r²SCAN+rVV10 and r²SCAN gives VTaAg$_{6}$Se$_{8}$ in P$\bar{4}$m2, No. 115 (remark: signs depend on the cell's orientation) a piezoelectric strain coefficient d$_{15}$ of -16.6 pC/N and a piezoelectric strain coefficient d$_{31}$ of -8.4 pC/N.

r²SCAN+U and HSE06 gives CuNiP2O7 in C2 (remark: signs depend on the cell's orientation) a piezoelectric strain coefficient d$_{14}$ of 18.7 pC/N, a piezoelectric strain coefficient d$_{16}$ of 0.6 pC/N, a piezoelectric strain coefficient d$_{21}$ of 2.0 pC/N, a piezoelectric strain coefficient d$_{22}$ of -0.7 pC/N, a piezoelectric strain coefficient d$_{23}$ of -0.2 pC/N and a piezoelectric strain coefficient d$_{25}$ of -1.4 pC/N.

DFT (r2SCAN) gives Ba4Nb2TeO12 in R3m (remark: signs depend on the cell's orientation) a piezoelectric strain coefficient d$_{15}$ of -33.6 pC/N, a piezoelectric strain coefficient d$_{22}$ of -11.4 pC/N, a piezoelectric strain coefficient d$_{31}$ of -0.9 pC/N and a piezoelectric strain coefficient d$_{33}$ of -4.1 pC/N.

DFT (r2SCAN) predicts that CsGeB$_{3}$O$_{7}$ in Pna2$_{1}$, No. 33 (remark: signs depend on the cell's orientation) has a piezoelectric strain coefficient d$_{15}$ of -5.1 pC/N, a piezoelectric strain coefficient d$_{24}$ of -2.2 pC/N, a piezoelectric strain coefficient d$_{31}$ of -0.4 pC/N, a piezoelectric strain coefficient d$_{32}$ of -2.2 pC/N and a piezoelectric strain coefficient d$_{33}$ of 1.8 pC/N.